First-principles data

When the (010) surface of Sr3Au2Ga4 (space group C2/m) (4.5 Å film) is calculated with PBEsol, the surface energy σ is 0.9 J/m².

When the (101) surface of SrNi$_4$Sn$_2$ (space group I4/mcm) (10.9 Å film) is calculated with r2SCAN, the surface energy σ is 1.2 J/m².

When the (100) surface of KLiCrO$_4$ (space group I$\bar{4}$) (5.5 Å film) is calculated with HSE06, the surface energy σ is 0.1 J/m².

When the (100) surface of Pd$_5$In$_2$Ge (space group Pbam) (5.6 Å film) is calculated with PBEsol, the surface energy σ is 1.2 J/m².

We ran r2SCAN on the (100) surface of TiPtSi$_2$ (space group Pmn2$_1$) (8.0 Å film) (remark: doubtful: the reference from which the result counts may be unsound) and found that its surface energy σ is 1.1 J/m².

We ran LDA on the (101) surface of Sc$_2$BiO$_2$ (space group I4/mmm) (3.5 Å film) (remark: doubtful: it includes the strain energy of another functional's geometry) and found that its surface energy σ is 0.9 J/m².

We ran SevenNet-0 (machine-learned potential) on the (11$\bar{2}$0) surface of Ta$_4$Al$_2$CN (space group P$\bar{3}$m1) (7.5 Å film) and found that its surface energy σ is 2.2 J/m².

We ran HISS on the (101) surface of Ti$_5$AlPb$_2$ (space group I4/mcm) (9.3 Å film) (remark: doubtful: it includes the strain energy of another functional's geometry) and found that its surface energy σ is 1.6 J/m².